Computed values

According to r2SCAN, the yttrium ruthenium silicide YRuSi (space group P4/nmm) has a density of electronic states g(E) within roughly 0.4 eV on either side of the Fermi level of 0.590 states/eV per atom.
At the EV93 level, Li incorporated on the Au sublattice in MgAu2Sn intermetallic (space group P4/mmm) (substituted fraction x = 1/16) shows a density of electronic states g(E) within roughly 0.4 eV on either side of the Fermi level of 0.341 states/eV per atom.
At the PBEsol level, a neutral Te vacancy in Pt2BiTe3 (space group P-3m1) (36-atom cell) shows a density of electronic states g(E) within roughly 0.4 eV on either side of the Fermi level of 0.424 states/eV per atom.
According to r2SCAN, MgZrCo4 (space group F-43m) has a density of electronic states g(E) within roughly 0.4 eV on either side of the Fermi level of 0.906 states/eV per atom, a spin polarization near EF of -48.42 % and a highest spin moment of any atom of 1.642 Bohr magnetons.
According to PBEsol, Ta2Nb4CN5 (space group C2/m) has a density of electronic states g(E) within roughly 0.4 eV on either side of the Fermi level of 0.281 states/eV per atom, a Voigt–Reuss–Hill shear modulus of 211.1 GPa, a VRH Young's modulus of 526.0 GPa, a polycrystalline Poisson's ratio ν (Hill average) of 0.245, a longitudinal acoustic velocity (polycrystalline average) of 7.634 km s⁻¹ and a vt (polycrystal) of 4.434 km s⁻¹.
At the vdW-DF-cx level, 1T-zirconium(IV) telluride (remark: doubtful) shows a density of electronic states g(E) within roughly 0.4 eV on either side of the Fermi level of 0.311 states/eV per atom.
At the SOGGA level, the zirconium nickel silicide ZrNi2Si2 (space group I4/mmm) shows a density of electronic states g(E) within roughly 0.4 eV on either side of the Fermi level of 0.608 states/eV per atom.
According to rVV10, P incorporated on the S sublattice in HfTaS2Se2 (space group C2/m) (substituted fraction x = 1/12) has a density of electronic states g(E) within roughly 0.4 eV on either side of the Fermi level of 0.374 states/eV per atom.
According to MGGAC, the zirconium titanium tin selenide ZrTi2SnSe8 (space group C2/m) has a density of electronic states g(E) within roughly 0.4 eV on either side of the Fermi level of 0.136 states/eV per atom.
According to v2-sregTM, WSTe (space group F-43m) has a density of electronic states g(E) within roughly 0.4 eV on either side of the Fermi level of 0.658 states/eV per atom.
At the PBEsol level, the scandium zinc aluminum silicide Sc3ZnAl3Si2 (space group P-62m) shows a density of electronic states g(E) within roughly 0.4 eV on either side of the Fermi level of 0.486 states/eV per atom.
At the r2SCAN+SOC level, a neutral Sb monovacancy in Cu3SbSe4 (space group Pmn2_1) (32-atom simulation cell) shows a density of electronic states g(E) within roughly 0.4 eV on either side of the Fermi level of 0.576 states/eV per atom.